DFT results

Crystal  Case  Theory  Remark  Quadrupole coupling C_Q of ¹⁷O [MHz]
a-InGaZnO4 cooled at a rate of 3 × 10¹² K/s  O atom (bonded to 1 In, 1 Ga and 1 Zn; 3.62 Å from the defect) at interstitial H (charge -1; as a hydroxyl; nearest metals Zn at 2.5 Å, Ga at 2.7 Å, Ga at 2.8 Å, Zn at 2.8 Å and In at 2.9 Å)  LAK on r²SCAN geometries  such values missed their lab check; a learned potential made the glass; metals trap two of the electrons, and in HSE06 such forms are almost never as stable as charge +1  4.83